DFT results

## Pt/Ir(111) at 40 °C and 10000 Pa
RPBE results
minimum site-exchange energy with the second layer: 0.62 eV
E$_a$(O + H): 0.84 eV
barrier to reaction between OH and H: 0.28 eV

## Os$_3$Cu/Os(0001) at 400 °C and 100 Pa
VASP (RPBE) results
minimum site-exchange energy with the second layer: 1.06 eV
E$_a$(O + H): 1.65 eV
barrier to reaction between OH and H: 1.20 eV
log10 of the cleaning time in s: 3.96

## Pt$_3$Ru/Rh(111) at 250 °C and 10000 Pa
Our DFT code (PBE) results
minimum site-exchange energy with the second layer: -0.24 eV
barrier to reaction between OH and H: 0.33 eV
log10 of the cleaning time in s: -5.90

## Ir$_3$Pd on Ir(111) at a strain of −2%, a temperature of 75 °C and a pressure of 10000 Pa
Our DFT code (PBE) results
minimum site-exchange energy with the second layer: 0.35 eV
E$_a$(O + H): 1.21 eV
barrier to reaction between OH and H: 0.53 eV
log10 of the cleaning time in s: 3.88

## Pt$_3$Sn overlayer on Re/Ru(0001) (−1.7% strain, 250 °C)
VASP (RPBE) results
minimum site-exchange energy with the second layer: 1.73 eV
adsorption energy of CO: -0.214 eV
ν$_M$–CO (atop): 483 cm^-1
vibrational frequency of the C–O stretch of CO on the atop site: 2063 cm^-1

## Pt$_3$Sn on Ru(0001) at 150 °C
VASP (RPBE) results
minimum site-exchange energy with the second layer: 1.06 eV
ν$_M$–CO (atop): 463 cm^-1
vibrational frequency of the C–O stretch of CO on the atop site: 2069 cm^-1
desorption T: 144 K
CO coverage θ: 0.00 ML

## Os/Re/Ru(0001) at 400 °C and 100 Pa
RPBE results
minimum site-exchange energy with the second layer: 0.22 eV
barrier to reaction between OH and H: 0.80 eV

## Pd$_3$Au overlayer on Pt/Au(111) (−2% strain, 250 °C)
RPBE results
minimum site-exchange energy with the second layer: 0.04 eV
adsorption energy of CO: -1.71 eV

## Pt on Rh(111) at 180 °C and 10000 Pa with +0.5% applied strain
VASP (RPBE) results
minimum site-exchange energy with the second layer: 0.28 eV
E$_a$(O + H): 1.00 eV
barrier to reaction between OH and H: 0.56 eV
log10 of the cleaning time in s: -1.29

## Pt$_3$Au on Os(0001) at a strain of −1.5%, a temperature of 105 °C and a pressure of 10000 Pa
RPBE results
minimum site-exchange energy with the second layer: 1.69 eV
E$_a$(O + H): 0.80 eV
barrier to reaction between OH and H: 0.32 eV

## Cu on Ru(0001) at 145 °C and 10 Pa with −1% applied strain
RPBE results
minimum site-exchange energy with the second layer: 1.44 eV
E$_a$(O + H): 1.19 eV

## Pt/Ru(0001) at +1.5% strain, 300 °C, 10000 Pa
RPBE results
minimum site-exchange energy with the second layer: 0.85 eV
E$_a$(O + H): 0.82 eV
barrier to reaction between OH and H: 0.32 eV

## +1.5% strained Pt/Co/Ru(0001) surface at a temperature of 25 °C and a pressure of 1 Pa
RPBE results
minimum site-exchange energy with the second layer: 0.45 eV
E$_a$(O + H): 0.57 eV
barrier to reaction between OH and H: 0.20 eV

## Pt$_3$Ga/Ru(0001) under −1.7% strain at 250 °C
VASP (RPBE) results
minimum site-exchange energy with the second layer: 1.06 eV
adsorption energy of CO: -0.887 eV
ν$_M$–CO (atop): 462 cm^-1
vibrational frequency of the C–O stretch of CO on the atop site: 2073 cm^-1

## Pd/Pt/Au(111) under +2% strain at 50 °C
RPBE results
minimum site-exchange energy with the second layer: -0.05 eV
adsorption energy of CO: -1.82 eV

## (111) surface of gold strained by −2%
RPBE results
minimum site-exchange energy with the second layer: 0.00 eV
offset of OH above the linear scaling relation: 0.08 eV
electrode potential for dissolution: 1.48 V

## Pd/Re/Ru(0001) at −0.2% strain, 190 °C
VASP (RPBE) results
minimum site-exchange energy with the second layer: 1.60 eV
adsorption energy of CO: -0.801 eV
ν$_M$–CO (atop): 387 cm^-1
vibrational frequency of the C–O stretch of CO on the atop site: 2055 cm^-1

## Pt3Ge/Re/Ru(0001) at −1.5% strain, 250 °C
VASP (RPBE) results
minimum site-exchange energy with the second layer: 1.45 eV
adsorption energy of CO: -0.700 eV
ν$_M$–CO (atop): 456 cm^-1
vibrational frequency of the C–O stretch of CO on the atop site: 2072 cm^-1

## Pd$_3$Zn/Ru(0001) under −2% strain at 285 °C
Our DFT code (PBE) results
minimum site-exchange energy with the second layer: 1.49 eV
adsorption energy of CO: -1.45 eV
ν$_M$–CO (atop): 426 cm^-1
vibrational frequency of the C–O stretch of CO on the atop site: 2056 cm^-1

## Ir$_3$Sn/Ir(111) under +1.2% strain at 150 °C
VASP (RPBE) results
minimum site-exchange energy with the second layer: 0.91 eV
adsorption energy of CO: -1.42 eV
vibrational frequency of the C–O stretch of CO on the atop site: 2038 cm^-1
CO coverage θ: 0.28 ML

## Pt3Au/Pt(111), 350 °C, 100 Pa
VASP (RPBE) results
minimum site-exchange energy with the second layer: 0.37 eV
barrier to reaction between OH and H: 0.68 eV
log10 of the cleaning time in s: -1.53

## Pt$_3$Ge overlayer on Ir/Rh(111) (−2% strain, 150 °C)
VASP (RPBE) results
minimum site-exchange energy with the second layer: 0.54 eV
adsorption energy of CO: -0.987 eV
ν$_M$–CO (atop): 502 cm^-1

## Pt3Au/Ru(0001) at −1% strain, 300 °C, 10000 Pa
Our DFT code (PBE) results
minimum site-exchange energy with the second layer: 0.89 eV
E$_a$(O + H): 0.75 eV
barrier to reaction between OH and H: 0.24 eV
log10 of the cleaning time in s: -4.97

## Cu3Ni/Ni(111)
VASP (RPBE) results
minimum site-exchange energy with the second layer: 0.24 eV
offset of OH above the linear scaling relation: -0.05 eV
overpotential η of oxygen reduction: 1.25 V
η(HER): 0.14 V